DFT results

Rb3Sc2TiSe6 in C2/m | r²SCAN+rVV10 | electron density-of-states effective mass 1.2 m₀ | Nc at 300 K 3.3e+19 per cm³ | energy offset of the next same-spin conduction band 0.00 eV | absolute energy difference between the majority- and minority-spin conduction band edges 0.22 eV | mh* 3.9 m₀ | valence band DOS mass 3.1 m₀
As3 Ca2 In1 Ni4 in P4̄m2 | r²SCAN | intraband plasma frequency 4.37 eV | root-mean-square Fermi velocity 4.50 ×10⁵ m/s | product of resistivity and mean free path 11.9 ×10⁻¹⁶ Ω m² | minimum plasma energy ħω_p 4.05 eV | Drude plasma energy (maximum over directions) 4.53 eV | ρλ along the most favorable axis 10.9 ×10⁻¹⁶ Ω m²
Ir3 La6 O1 in Cmc2₁ | r²SCAN | partial DOS of La 5d states at EF per eV and La atom 0.75 | partial DOS of La 4f states at EF per eV and La atom 0.065 | partial DOS of Ir 5d states at EF per eV and Ir atom 0.17 | partial DOS of O 2p states at EF per eV and O atom 0.041
K3 Sb3 Se8 U1 in R3̄m | r²SCAN+rVV10 | convex hull distance ΔE_hull 23 meV per atom | cohesion energy 3.52 eV/atom | calculated density 4.87 g/cm³ | energy of formation including the spin-orbit interaction -0.929 eV/atom
Fe4 Pd1 V1 in F4̄3m | r²SCAN | L* 81 | a* 0.00 | yellowness (b*) 1 | metric chroma C*ab 1
In3 Te6 Y1 in P2₁/m | r²SCAN+rVV10 | mean Bader effective charge QB of Y 1.81 e | mean Bader effective charge QB of In 0.91 e | mean Bader effective charge QB of Te -0.76 e
F6 Hg2 Pa1 in P3̄1m | r²SCAN | R at λ = 450 nm 13 % | R at λ = 550 nm 6 % | R at λ = 633 nm 4 % | R at λ = 650 nm 3 %
Ca2 Ga1 Mg3 in Cm | r²SCAN | bare intraband plasma frequency ħω_p 3.72 eV | minimum Drude plasma frequency over polarization directions 2.83 eV | lowest plasmon energy 10.77 eV | quasi-static Q_LSPR (−ε1/ε2) at 633 nm 1.1 | solar absorptance at zero transmittance 28 % | daylight transmittance of a 10 nm film 36 %